compound; space group; case; experiment; method; remark; result
CaB₂Se₄; I4/m; -; -; rVV10; -; calculated minimum vertical band gap 2.273 eV
K₂CaTiSe₄; P1̄; chemically ordered, P2/m; -; PBEsol; -; average volume per atom 26.0 Å^3/atom
Ta₃Nb₂Fe; Cmmm; treated as non-magnetic; -; HSE06; -; calculated energy gap 0.00 eV
CaZnSn; P6₃/mmc; -; -; SG4; -; E_f -0.51 eV atom⁻¹
NbWS₂Se₂; P3̄m1; -; -; HSE06+D3(BJ); -; average volume per atom 18.5 Å^3/atom
In₂Ge₂Te₇; C2/m; -; -; MACE-MPA-0 (machine-learned potential); without LO-TO splitting; maximum zone-center phonon frequency (no LO-TO splitting) 178 cm⁻¹
W₂CoPtNi₂; P4mm; -; -; PET-OMat-S (machine-learned potential); -; average volume per atom 13.3 Å^3/atom
Heusler NbCo₂Al; -; -; a = 5.946 Å (L2_1 (Heusler)); PBEsol; -; "cell parameter a 5.890 Å; crystal density 7.727 g/cm^3; average nearest-neighbor distance ⟨dNN⟩ 2.551 Å; smallest first-neighbour distance of cobalt 2.551 Å; maximum first-shell bond length around cobalt 2.551 Å"
CBr₄N₂S₃; Pna2₁; 3 GPa; -; LDA; -; CBM effective mass 3.12 m₀
Na₃CrH₆; C2/m; (001) in-plane biaxial strain of -1%; -; r²SCAN; -; calculated energy gap 2.94 eV
Heusler UNi₂In; -; (001) in-plane biaxial strain of +3.6%; -; PBEsol; -; average volume per atom 16.9 Å^3/atom
ordered Sn₀.₅Si₀.₁₂₅Ge₀.₃₇₅; R3m; -; -; GFN1-xTB (tight binding); -; average volume per atom 28.2 Å^3/atom